Calculated properties

LDA gives MgFeIr in Imma (↑↑↓↓ spin order) a D(E) averaged from about 0.4 eV below to about 0.4 eV above E_F of 0.967 states/eV per atom, a maximum local spin moment of 1.790 μB and a relative energy ΔE (FM start = 0) of 39.59 meV per Fe atom. LDA gives ReCo2Si in Fm-3m (remark: doubtful) a mean atomic volume of 11.4 Å³/atom. SCAN+rVV10 predicts that C4H3P3 in Pc has a calculated lowest direct bandgap of 2.232 eV. r²SCAN predicts that VMoNi₈ in P4/m (ε_[100] = -1.6%, uniaxial) has a D(E) averaged from about 0.2 eV below to about 0.2 eV above E_F of 1.123 states/eV per atom, an E(ε) − E(0) of 1.650 meV/atom and an applied uniaxial stress (σ > 0 for tension) of -2.727 GPa.